DFT results

ordered Sn1.5Si0.5C (P3m1) was studied in TPSS (remark: doubtful: it includes the strain energy of another functional's geometry), where its formation energy per atom equals 0.38 eV per atom.
Within DFT-PBE, ordered Cd0.2Zn0.8S (P3m1) (+2% equibiaxial strain in (0001)) is found to have a CBM effective mass of 0.18 m₀.
zinc cadmium tin oxide (ZnCdSn4O6) (Cm) (+1.5% biaxial (010) strain at constant perpendicular cell length) was studied in DFT-PBE, where its mean NN distance equals 2.161 angstrom, its shortest O–X distance (X in the first shell) equals 2.089 angstrom and its first-shell O bond distance (max.) equals 2.346 angstrom.
barium manganese vanadium oxide (Ba2MnVO6) (Pmm2) (+3% equibiaxial strain in (001)) was studied in DFT-PBEsol, where its electronic DOS in a window of about ±0.2 eV centered on the Fermi energy equals 0.179 states/eV per atom, its spin polarization near EF equals 43.69 %, its largest local magnetic moment (spin contribution) equals 3.006 μB and its direction-averaged in-plane stress σip (positive for tension) equals 6.266 GPa.
Within DFT-r2SCAN, CsGeCl3 (Pm-3m) (at the lattice parameters of CsGeBr3) is found to have a theoretical lowest direct bandgap of 1.676 eV.
Within SevenNet-l3i5 (machine-learned potential), cesium copper indium bromide (Cs2CuInBr6) (P4/mmm) is found to have a bulk modulus K of 21 GPa.
intermetallic NiAg3 (P4/mmm) (ε_[110] = -0.5%, uniaxial) was studied in DFT-PBEsol, where its wavenumber of the lowest-lying optical phonon at the Brillouin zone centre (negative if imaginary) equals 93.32 cm^-1.
AuAlO2 (R-3m) was studied in r2SCAN+rVV10, where its volume equals 11.0 Å3/atom.